First-principles data

| Compound | Case | Functional | Remark | Result |
|---|---|---|---|---|
| aqueous cleavage of the Si-O bond of Si(CH=CH2)(CH3)2-OSiH3 (a cluster model of a silylated oxide or low-k film) by F⁻ | 3 further explicit waters, etchant at 1 mol/L, associative path | ωB97M-V/SMD//B3LYP-D4 | this method missed its lab check | reactant complex (RC) electronic energy relative to infinitely separated reactants -30.3 kJ mol⁻¹; electronic energy of TS1 (Si–F bond formation) relative to the isolated reactants 9.0 kJ mol⁻¹; electronic energy of INT (adduct) relative to infinitely separated reactants -4.3 kJ mol⁻¹; electronic energy of TS2 (Si-O bond cleavage) relative to the separated reactants 4.8 kJ mol⁻¹; electronic energy ΔE of the product complex referenced to the free reactants -4.0 kJ mol⁻¹ |
| aqueous cleavage of the Ge-O bond of Ge(GeH3)3-OGeH3 (a cluster model of germanium's native oxide) by acid hydrolysis with H3O⁺ | 3 further explicit waters, etchant at 1 mol/L, associative path | ωB97M-V/SMD//B3LYP-D4 | this method missed its lab check | reactant complex (RC) electronic energy relative to infinitely separated reactants -55.5 kJ mol⁻¹; electronic energy of INT (adduct) relative to infinitely separated reactants -48.3 kJ mol⁻¹; electronic energy of TS2 (Ge-O bond cleavage and H transfer) relative to the separated reactants -33.4 kJ mol⁻¹; electronic energy ΔE of the product complex referenced to the free reactants -52.8 kJ mol⁻¹ |
| hydrolytic cleavage of the silicon–nitrogen bond of the SiCN model compound Si(CH₃)₂(NH₂)-NHSiH₃ facilitated by aqueous NH₃ | 3 further explicit waters, etchant at 1 mol/L, associative path | ωB97M-V/SMD//B3LYP-D4 | this method missed its lab check | reactant complex (RC) electronic energy relative to infinitely separated reactants -42.2 kJ mol⁻¹; ΔE_elec of TS1 (Si–O formation, H transfer) vs. separated reactants 27.4 kJ mol⁻¹; electronic energy of INT (adduct) relative to infinitely separated reactants -57.3 kJ mol⁻¹; ΔEel(TS2, Si–N cleavage + 2 H transfers) vs. separated reactants -1.2 kJ mol⁻¹; electronic energy ΔE of the product complex referenced to the free reactants -64.9 kJ mol⁻¹ |
| the aqueous cleavage of the Ge-O bond of Ge(OGeH3)(OH)2-OGeH3 (a cluster model of GeO2) by HF2⁻ | 3 further explicit waters, etchant at 1 mol/L, associative path | ωB97M-V/SMD//B3LYP-D4 | this method missed its lab check | reactant complex (RC) electronic energy relative to infinitely separated reactants -48.6 kJ mol⁻¹; electronic energy of TS1 (Ge–F bond formation) relative to the isolated reactants -41.7 kJ mol⁻¹; ΔEel (separated reactants → INT1 adduct) -62.2 kJ mol⁻¹; Eel(TS2, H transfer) − Eel(separated reactants) -48.7 kJ mol⁻¹; electronic energy of the second intermediate (adduct) relative to the isolated reactants -67.9 kJ mol⁻¹; electronic energy change from the separated reactants to transition state 3 (Ge-O bond dissociation) -46.6 kJ mol⁻¹ |
| aqueous TiF₃-OTi(OH)₃ + HCl reaction (Ti–O cleavage, TiO₂ cluster model) | 3 further explicit waters, etchant at 1 mol/L, its parts already together, a path on which the metal first binds the new group | ωB97M-V/SMD//B3LYP-D4 | this method missed its lab check; includes the metal's uptake of water; the metal may hold too few waters; forms with a further bridge, which can be much lower, were left out | reactant complex (RC) electronic energy relative to infinitely separated reactants -127.0 kJ mol⁻¹; electronic energy of TS1 (Ti–Cl bond formation) relative to the isolated reactants -110.1 kJ mol⁻¹; electronic energy of INT1 (scissile bond intact, new group other than water bound to the metal) relative to the isolated reactants -137.3 kJ mol⁻¹; electronic energy change from the separated reactants to transition state 3 (Ti-O bond dissociation) -72.3 kJ mol⁻¹ |
| Zr–O bond cleavage in Zr(OH)₃-OZr(OH)₃ (a cluster model of ZrO₂) by HF₂⁻ in aqueous solution | 1 further explicit water, etchant at 1 mol/L, a path on which the metal first binds the new group | ωB97M-V/SMD//B3LYP-D4 | this method missed its lab check; includes the metal's uptake of water; the metal may hold too few waters; with so few waters the separated reactants lie too high, so the etchant seems too reactive; forms with a further bridge, which can be much lower, were left out | reactant complex (RC) electronic energy relative to infinitely separated reactants -82.3 kJ mol⁻¹; electronic energy of TS1 (Zr–F bond formation) relative to the isolated reactants -61.9 kJ mol⁻¹; electronic energy of INT1 (scissile bond intact, new group other than water bound to the metal) relative to the isolated reactants -151.3 kJ mol⁻¹; ΔE‡_elec (separated reactants → TS2, Zr–F bond formation) -122.7 kJ mol⁻¹; ΔE_elec (separated reactants → Int2, bond intact, new metal-bound group other than H2O) -201.7 kJ mol⁻¹; electronic energy of TS3 (H transfer) relative to the separated reactants -137.1 kJ mol⁻¹ |
| aqueous cleavage of the Ti-N bond of Ti(OOH)(OH)2-NHTi(OH)3 (a cluster model of titanium nitride in peroxide) by HCl | 3 further explicit waters, etchant at 1 mol/L, its parts already together, a path on which the metal first binds the new group | ωB97M-V/SMD//B3LYP-D4 | this method missed its lab check; includes the metal's uptake of water; the metal may hold too few waters; forms with a further bridge, which can be much lower, were left out | reactant complex (RC) electronic energy relative to infinitely separated reactants -134.4 kJ mol⁻¹; electronic energy of TS1 (Ti–Cl bond formation) relative to the isolated reactants -106.5 kJ mol⁻¹; electronic energy of the intermediate (bond intact, new non-water ligand on the metal) relative to separated reactants -119.7 kJ mol⁻¹; electronic energy ΔE of the product complex referenced to the free reactants -190.0 kJ mol⁻¹ |
| HF/H₃O⁺-mediated cleavage of the Nb–N bond in aqueous solution (oxidised niobium nitride surface modelled as a NbO(OH)₂-NHNbO(OH)₂ cluster) | 3 further explicit waters, etchant at 1 mol/L, its parts already together, a path on which the metal first binds the new group | ωB97M-V/SMD//B3LYP-D4 | this method missed its lab check; includes the metal's uptake of water; the metal may hold too few waters; forms with a further bridge, which can be much lower, were left out | reactant complex (RC) electronic energy relative to infinitely separated reactants -183.8 kJ mol⁻¹; ΔE_elec of TS1 (Nb–F formation, H transfer) vs. separated reactants -167.5 kJ mol⁻¹; electronic energy of TS2 (Nb-N bond cleavage) relative to the separated reactants -188.1 kJ mol⁻¹ |
| Si–Si bond scission by OH⁻ in water for the silicon model cluster Si(SiH₃)(OH)₂–SiH₃ | 1 further explicit water, etchant at 1 mol/L, associative path | ωB97M-V/SMD//B3LYP-D4 | this method missed its lab check; with so few waters the separated reactants lie too high, so the etchant seems too reactive | reactant complex (RC) electronic energy relative to infinitely separated reactants -85.5 kJ mol⁻¹; TS1 electronic energy relative to infinitely separated reactants (Si-O bond forming, 2 H transfers) -38.0 kJ mol⁻¹; ΔEel (separated reactants → INT1 adduct) -76.8 kJ mol⁻¹; electronic energy change from the separated reactants to the second transition state, in which the Si–Si bond is cleaved -71.4 kJ mol⁻¹; E_elec rel. to isolated reactants (2nd intermediate, bond broken, new group on centre) -101.1 kJ mol⁻¹; electronic energy of TS3 (H transfer) relative to the separated reactants -79.0 kJ mol⁻¹ |
| Zr–O bond cleavage in Zr(OH)₃-OZr(OH)₃ (a cluster model of ZrO₂) by OH⁻ in aqueous solution | 2 further explicit waters, etchant at 1 mol/L, hydrolysis | ωB97M-V/SMD//B3LYP-D4 | this method missed its lab check; includes the metal's uptake of water; the metal may hold too few waters; forms with a further bridge, which can be much lower, were left out | reactant complex (RC) electronic energy relative to infinitely separated reactants -174.0 kJ mol⁻¹; ΔE‡ for Zr–O cleavage relative to separated reactants -133.0 kJ mol⁻¹; electronic energy ΔE of the product complex referenced to the free reactants -132.0 kJ mol⁻¹ |
| Si-Cl bond cleavage in Si(SiH₃)₃-Cl (cluster model of halogen-etched Si) by aqueous HF₂⁻ | 2 further explicit waters, etchant at 1 mol/L, associative path | ωB97M-V/SMD//B3LYP-D4 | this method missed its lab check | reactant complex (RC) electronic energy relative to infinitely separated reactants -38.9 kJ mol⁻¹; electronic energy of TS1 (Si–F bond formation) relative to the isolated reactants -40.0 kJ mol⁻¹; electronic energy of INT (adduct) relative to infinitely separated reactants -72.8 kJ mol⁻¹; electronic energy ΔE of the product complex referenced to the free reactants -83.7 kJ mol⁻¹ |
| the aqueous cleavage of the Si-O bond of Si(OH)3-OH by acid hydrolysis with H3O⁺ | 2 further explicit waters, etchant at 1 mol/L, associative path | ωB97M-V/SMD//B3LYP-D4 | this method missed its lab check; probably too high, as the hydronium must stay beside the bond | reactant complex (RC) electronic energy relative to infinitely separated reactants -35.5 kJ mol⁻¹; electronic energy of TS1 (Si–O bond formation) relative to the isolated reactants 2.1 kJ mol⁻¹; electronic energy of INT (adduct) relative to infinitely separated reactants -3.9 kJ mol⁻¹; electronic energy of TS2 (Si-O bond cleavage and H transfer) relative to the separated reactants 4.8 kJ mol⁻¹; electronic energy ΔE of the product complex referenced to the free reactants -34.9 kJ mol⁻¹ |
| the aqueous cleavage of the Ti-O bond of Ti(OSiH3)2(OH)-OSiH3 (a cluster model of a silicate of Ti) by HF | 3 further explicit waters, etchant at 1 mol/L, a path on which the metal first binds the new group | ωB97M-V/SMD//B3LYP-D4 | this method missed its lab check; includes the metal's uptake of water; the metal may hold too few waters; forms with a further bridge, which can be much lower, were left out | reactant complex (RC) electronic energy relative to infinitely separated reactants -80.5 kJ mol⁻¹; ΔE_elec of TS1 (Ti–F formation, H transfer) vs. separated reactants -34.8 kJ mol⁻¹; electronic energy of INT1 (scissile bond intact, new group other than water bound to the metal) relative to the isolated reactants -108.0 kJ mol⁻¹; Eel(TS2, H transfer) − Eel(separated reactants) -52.4 kJ mol⁻¹; ΔE_elec (separated reactants → Int2, bond intact, new metal-bound group other than H2O) -87.0 kJ mol⁻¹; electronic energy change from the separated reactants to transition state 3 (Ti-O bond dissociation) -59.3 kJ mol⁻¹ |
| aqueous oxidation of the Si-P bond of Si(OH)3-PH2 (a cluster model of phosphorus-doped silicon) by HO2⁻ | 3 further explicit waters, etchant at 1 mol/L, multistep oxidation | ωB97M-V/SMD//B3LYP-D4 | this method missed its lab check | reactant complex (RC) electronic energy relative to infinitely separated reactants -79.9 kJ mol⁻¹; electronic energy of TS1 (Si–O bond formation) relative to the isolated reactants -48.5 kJ mol⁻¹; ΔEel (separated reactants → INT1 adduct) -73.8 kJ mol⁻¹; electronic energy of TS2 (Si-P bond cleavage) relative to the separated reactants -53.9 kJ mol⁻¹; E_elec rel. to isolated reactants (2nd intermediate, bond broken, new group on centre) -72.5 kJ mol⁻¹; electronic energy of the third transition state relative to the separated reactants (P-O forms and O-O breaks) -22.2 kJ/mol |
| hydrolytic scission of the Si–N linkage of Si(OSiH₃)(NH₂)₂-NHSiH₃, a molecular model of silicon oxynitride, facilitated by NH₃ in aqueous medium | 3 further explicit waters, etchant at 1 mol/L, associative path | ωB97M-V/SMD//B3LYP-D4 | this method missed its lab check | reactant complex (RC) electronic energy relative to infinitely separated reactants -46.4 kJ mol⁻¹; electronic energy of TS1 (Si–O bond formation) relative to the isolated reactants -21.7 kJ mol⁻¹; ΔEel (separated reactants → INT1 adduct) -28.3 kJ mol⁻¹; Eel(TS2, H transfer) − Eel(separated reactants) -24.1 kJ mol⁻¹; electronic energy of the second intermediate (adduct) relative to the isolated reactants -40.6 kJ mol⁻¹; electronic energy of TS3 (H transfer) relative to the separated reactants -30.9 kJ mol⁻¹ |
| oxidation by H₂O₂(aq) combined with F⁻ of the silicon-germanium bond in the SiH₃-GeH₃ cluster used to model SiGe | 3 further explicit waters, etchant at 1 mol/L, its parts already together, multistep oxidation | ωB97M-V/SMD//B3LYP-D4 | this method missed its lab check | reactant complex (RC) electronic energy relative to infinitely separated reactants -17.2 kJ mol⁻¹; TS1 electronic energy relative to infinitely separated reactants (Si-O bond forming, 2 H transfers) 36.7 kJ mol⁻¹; electronic energy of INT (adduct) relative to infinitely separated reactants 27.9 kJ mol⁻¹; SCF energy of TS2 relative to the separated reactants, Ge-O bond making, Si-Ge and O-O bond rupture with H transfer 63.5 kJ mol⁻¹; electronic energy ΔE of the product complex referenced to the free reactants -450.2 kJ mol⁻¹ |